[Ge(C2H4NO2)(OH)3] in aqueous solution (trigonal bipyramidal, singlet, ligand bound by 1 O on N and 1 carbonyl O, protonated at amide N; ligand, in any protonation state: acetohydroxamate) was studied in B3LYP-D4/C-PCM with 12 explicit outer waters, where its mean bond length from Ge to the ligand's O on N equals 1.869 Å, its mean bond length from Ge to the ligand's carbonyl O equals 2.077 Å, its Ge–O(H) bond length (avg.) equals 1.800 Å, its number of solute–H···OH₂ hydrogen bonds to the outer waters equals 4 and its hydrogen-bond number NHB (donor: outer waters, acceptor: solute) equals 3.